{"compound": "AlH(CH3)2 on Al/Ni-terminated NiAl(110) with preadsorbed acac (2.4 nm⁻²)", "system": "1.64 nm² cell, acac: acetylacetonate", "method": "RPBE//rev-vdW-DF2", "remark": "the same calculation in rev-vdW-DF2 missed its lab check on clean surfaces; an adsorbed state may be short-lived; the clean surface's cell may differ in width", "weakening of adsorption relative to the clean surface (positive if weaker) [eV]": 0.72}
{"compound": "CH3 adsorbed on Ru(10-15) precovered with 1.8 (Cp) per nm²", "system": "1.69 nm² cell", "method": "rev-vdW-DF2", "remark": "this method missed its lab check on clean surfaces; the clean surface's cell may differ in width", "weakening of adsorption relative to the clean surface (positive if weaker) [eV]": -0.05}